- surface reaction CHOH_ads → CH_ads + OH_ads at the Al/Sc-terminated (111) surface of Al3Sc: rev-vdW-DF2 stretched C-O bond length in the TS geometry (bond breaking) 1.97 Å, TS imaginary mode frequency with a frozen slab (absolute value) 363 cm⁻¹, q_Bader(ads) at the TS -1.76 e, change in forward activation energy on including zero-point energy -0.07 eV
- sulfur at the coincidence-lattice interface of ruthenium (0001) with the titanium-terminated (111) face of TiN, area per solute 1.01 nm², supercell with 16:13 surface cells, rotation angle 13.9°, in-plane strains in TiN of 0.3% and 0.3%: r²SCAN (remark: this method missed its lab check; an idealized interface, with no sites tried inside the TiN; the conductor would break within itself first) solute-induced change in the work of separation per solute atom in the Rice-Wang model, solute on the TiN side after fracture (negative = embrittling) -3.84 eV, shift in the work of separation per unit interface area due to segregation, for cleavage leaving the solute on TiN -0.61 J/m²
- transition state of the gas-phase reaction MoH2Cp2 + HOSiH2OSiH2OH → MoH(OSiH2OSiH2OH)Cp2 + H2, singlet path; path: proton relay through the neighboring OH; second reactant: a molecular model of a pair of neighbouring silanols; surface modeled: silica: ωB97X-D3(BJ) d(Mo–O) of the forming bond 4.12 Å, MBO of the forming Mo–O bond 0.00, forming H–H bond length 0.80 Å, forming-bond H-H bond order (Mayer) 0.77, d(H–O) of the forming bond 1.78 Å, MBO of the forming H–O bond 0.11
- O_i defect in amorphous In-Ga oxide, cation ratio In:Ga = 3:1, EF = Ec, μ = ½E(O2), O_a–O_b peroxo species when q = 0, r(O_a–In) = 2.23, 2.24 Å, r(O_b–In) = 2.07, 2.17 Å: DD-PBE0 (remark: a learned potential made the glass; not checked against measurements, and a related check on crystals missed; a single hole may be bound too weakly; one site in one model) formation energy in charge state -1 0.43 eV
- Si(100)-(2×1), with one H on each dimer atom, SiCl4 adsorbed, 1.18 nm² cell: ωB97M-V//r²SCAN+rVV10 (remark: not checked against measurements) molecular adsorption energy, E(surface + molecule) − E(surface) − E(molecule) -0.40 eV
- gaseous dmp⁺, singlet, rearranged, cation of: 3-dimethylaminopropyl radical: ωB97X-D3(BJ) shortest C-C distance 1.528 Å, closest C-H distance 1.094 Å, closest C-N distance 1.271 Å
- InGaZnO4 (amorphous, low density, 5.24 g/cm³), O atom (bonded to 1 In, 1 Ga and 1 Zn; 2.86 Å from the defect) at an O vacancy holding two H (charge 0; as two H on metals; the missing O was bonded to 2 Ga and 2 Zn; nearest metals Ga at 1.8 Å, Zn at 2.1 Å, Ga at 2.7 Å, Zn at 2.7 Å and Zn at 3.6 Å): r²SCAN (remark: not checked against measurements; a learned potential made the glass; includes a lasting rearrangement of the glass; with the core hole its sign may differ) initial-state O 1s core-level shift (CLS) from the mean O binding energy in the defect-free film -0.53 eV, ΔEB(O 1s, initial state) with respect to the same site in the defect-free cell -0.62 eV
- methylated a-SiO2 slab modeling SiOCH, bearing 2.8 Si-CH3 groups and 1.4 OH groups per nm², reaction O-H* + Hf(MeCp)2Me2 → O-Hf(MeCp)2Me* + CH4 (Hf(MeCp)2Me2 = dimethylbis(methylcyclopentadienyl)hafnium), supercell area 1.45 nm², p_gas = 10 Pa: transition-state theory on HSE06-D3(BJ)//r²SCAN+rVV10 (remark: not checked against measurements; one patch of a glass that a learned potential made; the slab may have a lower form) kB T² d ln k_des/dT for the gaseous product at 250 °C 0.06 eV, common logarithm of k_des in s⁻¹ for the volatile product at 250 °C 12.3
- CH3F adsorbate on the Al/Ir-terminated IrAl(110) facet: detailed balance with unit sticking on r²SCAN+rVV10//rev-vdW-DF2 (remark: the same calculation in rev-vdW-DF2 missed its lab check on binding energies) log10 k_des (s⁻¹) at 200 °C 11.5, log10 k_des (s⁻¹) at 300 °C 12.0, log10 k_des (s⁻¹) at 400 °C 12.3
- bare Al(111), N atom (in C6H18HfN3; bonded to 2 C and Hf, and to Al of the surface) of the adsorbed product of the step Hf(NMe2)4 → Hf(NMe2)3* + NMe2*, coverage 0.91 per nm²: PBEsol ΔSCF on r²SCAN+rVV10 geometries (remark: its lab check passed, but had no case like this; the product may have lower forms) Fermi-referenced N 1s XPS binding energy calibrated to a single measured peak 399.18 eV
- reaction Ta(N(CH3)2)2(NH3)* → Ta(N(CH3)2)(NH3)* + N(CH3)2* on N-terminated ε-TaN(10-11): optB88-vdW//rev-vdW-DF2 (remark: the same calculation in rev-vdW-DF2 missed its lab check; close to its periodic image, so may depend on the cell's size) forward barrier Ea,fwd, referenced to the adsorbed reactant 0.80 eV
- Fe + Zr system (two neutral atoms in free space), for the lowest-energy unrestricted determinant found: scalar-relativistic r²SCAN expectation value of S² at a separation of 0.6 Å 2.01, expectation value of S² at a separation of 0.7 Å 0.00, expectation value of S² at a separation of 0.8 Å 0.00, expectation value of S² at a separation of 0.9 Å 0.00, expectation value of S² at a separation of 1 Å 0.00, expectation value of S² at a separation of 1.1 Å 0.00
- the reaction CH3C(C)O* → CH2C(C)O* + H* on Mo(110): harmonic transition-state theory on optB88-vdW//rev-vdW-DF2 (remark: the same calculation in rev-vdW-DF2 missed its lab check on barriers) log10(kf/s⁻¹) at 200 °C 7.1, log10(kf/s⁻¹) at 300 °C 8.0, log10(kf/s⁻¹) at 400 °C 8.7, log10 of the backward rate constant in site⁻¹ s⁻¹ at 300 °C and unit coverages 5.8
- the gas-phase reaction Si(CH3)3(N(CH3)2) + Si(OH)(OSiH3)3 → Si(OH)(CH3)3 + Si(OSiH3)3(N(CH3)2), second reactant: a molecular model of a lone silanol; surface modeled: silica: transition-state theory with Eckart tunneling on ωB97M-V//ωB97X-D3(BJ) (remark: not checked against measurements; part of the path wasn't followed, so the barrier may be higher) decadic logarithm of the reaction rate constant in cm³ per molecule per second at 100 °C in the high-pressure limit -29.7, decadic logarithm of the reaction rate constant in cm³ per molecule per second at 200 °C in the high-pressure limit -27.5, decadic logarithm of the reaction rate constant in cm³ per molecule per second at 300 °C in the high-pressure limit -26.0, decadic logarithm of the reaction rate constant in cm³ per molecule per second at 400 °C in the high-pressure limit -24.9
- gas-phase dissociative electron attachment e⁻ + InMe2(nBu) → InMe2⁻ + nBu: r²SCAN-D4//ωB97X-D3(BJ) (remark: not checked against measurements) thermochemical onset at 0 K 1.08 eV
- dissociation of adsorbed CCHCHCHCHC into adsorbed CCHCHCHCC and H on Ir(111): harmonic transition-state theory on r²SCAN+rVV10//rev-vdW-DF2 (remark: the same calculation in rev-vdW-DF2 missed its lab check on barriers) log10(kf/s⁻¹) at 200 °C -3.0, log10(kf/s⁻¹) at 300 °C 0.0, log10(kf/s⁻¹) at 400 °C 2.2, log10 of the backward rate constant in site⁻¹ s⁻¹ at 300 °C and unit coverages 2.8
- V_Se+V_Se pair on adjacent sites of one surface sublayer in unsupported monolayer 1T-ZrSe2: HSE06 (remark: a shallow level, mostly set by the cell's size; depends on the cell's size; such values missed their lab check) (+/0) donor level above the valence band 1.00 eV, (+/0) donor level below the conduction band 0.20 eV, CTL (+1/0) w.r.t. vacuum -5.18 eV
- BH3 adsorbed on a free monolayer of MoS2, coverage 0.72 per nm², intact: RPBE-D3//r²SCAN+rVV10 (remark: not checked against measurements) adsorption energy E_ads, with ½ E(B2H6) as the adsorbate reference 0.20 eV
- Cu at the Mo(110)/TaN(0001) coincidence interface with Ta-terminated WC-type TaN, minimum-energy site, areal solute density 1/1.05 nm⁻², commensurate 15:14 surface cells, θ = 0.4°, ε(TaN) = 1.4%, -0.7%: r²SCAN (remark: an idealized interface, with no sites tried inside the TaN) r_min(Cu–Mo) measured from the solute 2.66 Å, r_min(Cu–Ta) measured from the solute 2.71 Å, Bader charge of solute Cu -0.51 e, Hirshfeld magnetic moment of the Cu solute 0.00 μ_B, Voronoi cell volume of the Cu solute 16.1 Å³
- clean C54-TiSi2(001), Si atom (bonded to 3 H, and to Si and Ti of the surface) of intact adsorbed Si2H6, surface coverage 0.64 nm⁻²: r²SCAN+rVV10 (remark: the thin slab distorts; the surface is metastable, as it has a lower form; partly dissociated, with a bond stretched by over 18%; at best metastable, as a reacted form is lower) smallest bonded Si–H distance 1.49 Å, max. Si-H bond distance 1.61 Å, distance from Si to the surface Si atom it is bonded to 2.42 Å, adsorbate–surface Si–Ti bond length 2.59 Å, z − z(top heavy atom of the adsorbate-free surface) 2.2 Å
- the reaction TaI* + H* → Ta* + HI* on Si-terminated TaSi2(10-12): rev-vdW-DF2 stretched Ta-I bond length in the TS geometry (bond breaking) 4.62 Å, forming I-H bond distance at the TS 1.67 Å, TS imaginary mode frequency with a frozen slab (absolute value) 12 cm⁻¹, q_Bader(ads) at the TS 0.55 e, change in forward activation energy on including zero-point energy -0.05 eV
- a free-standing (011) film of 8 cation layers cut from polar orthorhombic (Pca21) HfO2, polar axis c, in-plane lattice relaxed, with areas as cut, with 1 × (OH⁻ added on the positive face and H⁺ added on the negative face) per 37 Å² cell: r²SCAN+rVV10 (remark: not checked against measurements) average cation Bader charge in cation layer 1 (counted from the positive polar surface) 2.60 e, average cation Bader charge in cation layer 2 (counted from the positive polar surface) 2.64 e, average cation Bader charge in cation layer 3 (counted from the positive polar surface) 2.65 e, average cation Bader charge in cation layer 4 (counted from the positive polar surface) 2.65 e, average cation Bader charge in cation layer 5 (counted from the positive polar surface) 2.66 e, average cation Bader charge in cation layer 6 (counted from the positive polar surface) 2.65 e
- added Mo atom in a-SiBCN (8% H), average of the lowest-energy sites of the cells: r²SCAN (remark: not checked against measurements; the glass is a bond-switching model; the guest binds to a flaw of the glass in some cells; charge or spin leaves the guest in some cells) (2+/+) double donor level above the valence band 0.15 eV
- C + Bi system (two neutral atoms in free space), for the lowest-energy unrestricted determinant found: scalar-relativistic r²SCAN N↑ − N↓ at 1.1 Å separation 1, N↑ − N↓ at 1.2 Å separation 1, N↑ − N↓ at 1.3 Å separation 1, N↑ − N↓ at 1.4 Å separation 1, N↑ − N↓ at 1.5 Å separation 1, N↑ − N↓ at 1.6 Å separation 1
- ruthenium aluminide (RuAl) (Pm-3m, cubic), vacancy-mediated Li diffusion, replacing aluminum, with an aluminum-site vacancy as its partner: optB86b-vdW on r²SCAN geometries (remark: not checked against measurements; a structure wasn't relaxed in its final electronic state; an upper bound; activation energies built on it missed their lab check) Em (3D) 3.08 eV, energy of the highest solute–vacancy exchange transition state above the lowest-energy solute–vacancy pair 2.70 eV
- Si2N2O glass, reaction Si-N + HBr → Si-Br + H-N of one molecule with one Si-N bond, one reaction site chosen for its low-lying saddle point, scissile bond 1.72 Å, target Si with a first shell of 1 O and 3 N, leaving N shared by 3 Si at 87° and 122° to the scissile bond: rev-vdW-DF2 on r²SCAN+rVV10 geometries (remark: the same calculation in r2SCAN+rVV10 missed its lab check on reaction energies; a learned potential made the glass; the attacked bond doesn't fully break) ΔEr with respect to the isolated gas molecule and the empty glass host (exothermic if < 0) 0.38 eV
- breakdown of Pt(CH2CHCH2)(CH2CCH2) already adsorbed on platinum (111) into Pt(CH2CHCH2)* and CH2CCH2*: rev-vdW-DF2 (remark: the saddle has no imaginary mode on a rigid slab) stretched Pt-C bond length in the TS geometry (bond breaking) 2.48 Å, q_Bader(ads) at the TS 0.05 e, change in forward activation energy on including zero-point energy -0.02 eV
- rhodium silicide (RhSi) (Pnma, orthorhombic), freestanding 0.64-nm-thick (001)-oriented thin film, 8 atomic layers thick, Si surface and Rh subsurface layers on each side, 0.93 Å apart before relaxation: PBEsol + non-self-consistent spin-orbit coupling on rescaled r²SCAN geometries DOS at EF 0.539 states/(eV atom)
- bare Ru(0001), reaction C4H9S* + NH3 → BuSH + NH2* at a full inhibitor layer of butanethiol (bound by BuSH → C4H9S* + ½ H2; 5.7 per nm²), 1.57 nm² cell: optB88-vdW//r²SCAN+rVV10 (remark: r2SCAN+rVV10 missed its lab check on layers' densities and losses) energy change of reaction from isolated reactants to adsorbed products 0.92 eV, overall reaction energy, separated reactants to separated products 1.83 eV, reaction energy for desorption of the gaseous product 0.91 eV
- amorphous In-Ga-Zn-O (In:Ga:Zn = 2:1:3), O atom (bonded to 3 In and 1 Zn; 3.22 Å from the defect) at an O vacancy (charge 0; the missing O was bonded to 1 In and 2 Zn; nearest metals In at 1.2 Å, Zn at 2.3 Å, Zn at 2.4 Å, In at 3.0 Å and Zn at 3.1 Å): r²SCAN (remark: not checked against measurements; a learned potential made the glass; includes a lasting rearrangement of the glass; with the core hole its sign may differ) initial-state O 1s core-level shift (CLS) from the mean O binding energy in the defect-free film 0.20 eV, ΔEB(O 1s, initial state) with respect to the same site in the defect-free cell 0.31 eV
- strontium- and silicon-codoped wurtzite AlN, with 12.5% and 12.5% of cation sites occupied, respectively, zero pressure, one Al36Sr6Si6N48 SQS, single-domain state: HSE06 (remark: not checked against measurements) piezoelectric stress coefficient e33 1.07 C/m2, piezoelectric stress coefficient e31 -0.42 C/m2, piezoelectric stress coefficient e15 -0.36 C/m2, piezoelectric stress constant e31,f of a clamped thin film -0.76 C/m2
- lanthana (La2O3) (P-3m1, trigonal), cleavage along the (0001) plane, A-type structure, cut between atomic planes 1.79 Å apart, with O outermost on both sides: HSE06 on r²SCAN geometries (remark: not checked against measurements) Griffith work of fracture after relaxation in a 1×1 in-plane cell (both fracture surfaces together) 1.465 J/m²